Calculated properties

We ran rev-vdW-DF2 on Al(CH3)ClI* → Al(CH3)I* + Cl* on the Al-terminated θ-CuAl2(001) surface and found that its Al-Cl bond length in the transition state (breaking bond) is 3.24 Å, its modulus of the imaginary harmonic frequency of the transition structure on a rigid slab is 77 cm^-1, its total net Bader charge of the adsorbed species in the TS geometry is -1.28 e and its ZPE correction to the forward barrier is -0.02 eV.